BaPt2Al2 (P4/nmm), (100) surface, 4.4 Å film by rev-vdW-DF2 => N(E) within ~0.2 eV of E$_{F}$ 0.397 states/eV per atom
MnFe$_{2}$PdNi$_{2}$ (P4/mmm), (110) face, 3.7 Å thick film by r2SCAN+rVV10 => N(E) within ~0.2 eV of E$_{F}$ 0.609 states/eV per atom, maximum site-projected spin moment 4.088 μ_B
LaAu$_{4}$ (I4/mmm), (001) face, 9.7 Å thick film by HISS => N(E) within ~0.2 eV of E$_{F}$ 0.288 states/eV per atom
Fe$_{6}$SiGe$_{2}$ (P-62m), (10-10) face, 5.6 Å thick film by DFT-PBEsol => N(E) within ~0.2 eV of E$_{F}$ 0.902 states/eV per atom, DOS spin polarization near E$_{F}$ -58.93 %, maximum site-projected spin moment 2.502 μ_B
Nb2O2F3 (C2/c), (001) surface, 13.4 Å film by DFT-PBEsol => N(E) within ~0.2 eV of E$_{F}$ 0.337 states/eV per atom
TiMoSeTe$_{3}$ (C2/m), two-dimensional crystal, 1L by DFT-r2SCAN => N(E) within ~0.2 eV of E$_{F}$ 0.547 states/eV per atom
AlB2-type tantalum diboride, (10-11) face, 12.4 Å thick film by DFT-PBEsol => N(E) within ~0.2 eV of E$_{F}$ 0.236 states/eV per atom
VAu3 (P63/mmc) by MS1 (remark: not the ground state) => N(E) within ~0.2 eV of E$_{F}$ 0.557 states/eV per atom, DOS spin polarization near E$_{F}$ 24.80 %, maximum site-projected spin moment 2.190 μ_B
Sc$_{2}$VC$_{2}$ (C2/c), (010) face, 9.7 Å thick film by WC => N(E) within ~0.2 eV of E$_{F}$ 0.790 states/eV per atom
VCo3Ni4 (I4/mmm), (100) surface, 6.9 Å film by DFT-PBEsol (remark: doubtful) => N(E) within ~0.2 eV of E$_{F}$ 1.253 states/eV per atom, DOS spin polarization near E$_{F}$ -52.85 %, maximum site-projected spin moment 1.869 μ_B
MgCd2Sn2Se5 (R3m), (11-20) surface, 6.1 Å film by DFT-PBEsol => N(E) within ~0.2 eV of E$_{F}$ 0.193 states/eV per atom
Ti$_{3}$WIr$_{2}$, (110) surface slab, thickness ≈ 9 Å, indexed as {110} in the underlying cubic cell, Ni substituted for the outermost Ir by DFT-r2SCAN => N(E) within ~0.2 eV of E$_{F}$ 0.910 states/eV per atom
MnCoPtGa (F-43m) by DFT-r2SCAN => N(E) within ~0.2 eV of E$_{F}$ 0.237 states/eV per atom, average Fermi velocity 7.709 10⁵ m/s, DOS spin polarization near E$_{F}$ 52.20 %, maximum site-projected spin moment 3.612 μ_B
Mo$_{3}$Co$_{3}$Al$_{2}$ (R32), (10-10) face, 4.0 Å thick film by SOGGA => N(E) within ~0.2 eV of E$_{F}$ 1.254 states/eV per atom
Ti$_{2}$TaFe (P4/mmm), (110) face, 6.3 Å thick film by DFT-PBEsol => N(E) within ~0.2 eV of E$_{F}$ 0.921 states/eV per atom
Ca3Sn (P63/mmc), (10-10) surface, 12.3 Å film by DFT-PBEsol => N(E) within ~0.2 eV of E$_{F}$ 0.540 states/eV per atom